First-principles data

We ran r²SCAN on Co₂MnS₄ (Imma) and found that its electrons per atom (filled shells, Co 3d) is 7.6, its band centre from the Fermi level (filled shells, Co 3d) is -2.33 eV, its electrons per atom (filled shells, Mn 3d) is 5.3, its band centre from the Fermi level (filled shells, Mn 3d) is -3.57 eV, its electrons per atom (filled shells, S 3p) is 4.7 and its band centre from the Fermi level (filled shells, S 3p) is -4.12 eV.
When C12H11N5O2S (P-1) is calculated with r2SCAN+rVV10, the electrons per atom (filled shells, N 2p) is 3.1, the band centre from the valence band top (filled shells, N 2p) is -5.64 eV, the electrons per atom (filled shells, S 3p) is 4.3 and the band centre from the valence band top (filled shells, S 3p) is -1.87 eV.